DFT-r2SCAN gives Mg11S16TiZn4(-112) surface (P1, triclinic) a surface formation energy of 0.60 J/m^2.

r2SCAN+rVV10 predicts that AlTeZr (P4/nmm, tetragonal) (remark: with most of the surface rearranged) has a weighted surface energy of the Wulff shape of 0.81 J/m^2, an area fraction of the dominant facet family in the Wulff shape of 45 %, a flatness of the minimum-surface-energy crystal shape of 2.16, a degree of elongation of the equilibrium particle shape of 1, a particle sphericity from the Wulff construction of 0.83 and an energy of formation of a 5 nm nanocrystal of -0.538 eV atom⁻¹.

an optimally tuned hybrid (PBE-based) predicts that ordered In1.5Ga0.5O3 (Ia-3, cubic) has a SR exact-exchange weight from optimal tuning of 22.6 % and a spread of the Wannier function used for tuning of 1.39 Å².

DFT-r2SCAN predicts that Ni2Pt (I4/mmm, tetragonal) has a largest atomic magnetic moment of 0.87 μ_B, a saturation magnetization of 0.58 T, an unsigned degree of spin polarisation at E_F of 66 % and an E(lowest non-FM order) − E(FM) of 10 meV per magnetic atom.

DFT-r2SCAN predicts that BRe (Pnma, orthorhombic) has a calculated E_gap of 0.00 eV.

DFT-r2SCAN gives Al2NaNi4Si2Sr2 (P4/mmm, tetragonal) a weighted surface energy of the Wulff shape of 0.50 J/m^2, an area fraction of the dominant facet family in the Wulff shape of 68 %, a flatness of the minimum-surface-energy crystal shape of 4.11, a degree of elongation of the equilibrium particle shape of 1, a particle sphericity from the Wulff construction of 0.67 and an energy of formation of a 5 nm nanocrystal of -0.400 eV atom⁻¹.

DFT-r2SCAN gives Au3Ca8Si12 (Amm2, orthorhombic) a mean atomic volume of 21.8 Å3/atom.

G0W0@r2SCAN gives Cs6F23Te4Tl2Y (P2/m, monoclinic) a calculated E_g^QP (G₀W₀) of 5.20 eV.